crystal, symmetry, system, method, remark, result
Hf₂Fe₂Ir₄Co₃NiGa₄, Fmm2, -, PBEsol+DMFT, -, computed bandgap energy 0.00 eV
WPt₄, C2/m, "point defect Ni_Pt, 1 of 24 replaced", PBEsol, -, substitution energy E_sub 0.11 eV
Sn₂GeSi₃N₈, C2/m, "point defect Sb_Si (6-fold site), 1 of 6 replaced", SevenNet-0 (machine-learned potential), -, substitution energy E_sub 3.31 eV
Mg₄ZnCdO₆, Pm, -, HSE06, -, "E_mix (ref. Mg₂ZnO₃ and Mg₂CdO₃, both P2/m) 2.347 meV/atom"
MgCu₂Zn₁₀, P-1, "neutral point defect Mg_Cu, supercell of 26 atoms", HSE06, -, "near-Fermi-level density of states (DOS, window half-width ≈ 0.4 eV) 0.273 states/eV per atom"
SnPb₃, I-42d, -, PBEsol+SOC, -, atomic volume 30.4 Å³ per atom
NaAg₃HfS₄, P-43m, "point defect Hg_Na, 1 of 4 replaced", PBEsol, -, substitution energy E_sub 3.05 eV
Hf₂PtS₆, P-3m1, "neutral point defect V_Hf, supercell of 36 atoms", OFR2, "doubtful: the moment doesn't fit the electron count, so bands are partly filled on this k-mesh", total magnetization of the cell 2.902 μ_B; largest atomic spin magnetic moment 0.340 μ_B
CoNi, R-3m, "(10-11) surface, 8.5 Å film", r²SCAN+rVV10, -, "near-Fermi-level density of states (DOS, window half-width ≈ 0.2 eV) 0.955 states/eV per atom; spin polarisation near the Fermi level -70.72 %; largest atomic spin magnetic moment 2.028 μ_B"
ScRhCu₂ (100), I4/mmm, 3.7 Å thin film, r2SCAN, -, workfunction 3.40 eV
FrLuS₂, R-3m, -, r²SCAN+SOC, -, atomic volume 28.5 Å³ per atom
SrCu₄As₂, P4₂/mnm, "point defect Mg_Cu, 1 of 16 replaced", r²SCAN-L, doubtful: it includes the strain energy of another functional's geometry, substitution energy E_sub -0.64 eV
MgRuO₄, P2₁/c, -, PBEsol, -, E_form -1.48 eV per atom
MnFe₃Ni₂ (110), P4mm, 6.0 Å thin film, HSE12s, -, "near-Fermi-level density of states (DOS, window half-width ≈ 0.2 eV) 0.302 states/eV per atom; spin polarisation near the Fermi level 22.75 %; largest atomic spin magnetic moment 4.237 μ_B"
UIr₂Ge₂, I4/mmm, "point defect Pt_Ir, 1 of 10 replaced", r2SCAN, not the ground state, "near-Fermi-level density of states (DOS, window half-width ≈ 0.4 eV) 0.635 states/eV per atom; spin polarisation near the Fermi level 38.63 %; total magnetization of the cell 12.48 μ_B; largest atomic spin magnetic moment 2.413 μ_B"
ScOF, P4₁2₁2, "point defect P_O, 1 of 16 replaced", HSE06, -, substitution energy E_sub 7.60 eV